PET-OMat-S (machine-learned potential) gives TiNbSr₂O₆ (P4/mmm, no. 123) (+2.25% shear strain between [110] and [001]) a total energy per atom referenced to zero strain of 1.632 meV per atom and a stress in shear of 1.770 GPa. PET-OMAD-S (machine-learned potential) gives W₃NbTa₂ (Cmmm, no. 65) (+2% biaxial strain in the (001) plane) a total energy per atom referenced to zero strain of 10.34 meV per atom and a ⟨σ∥⟩ (tension positive) of 4.963 GPa.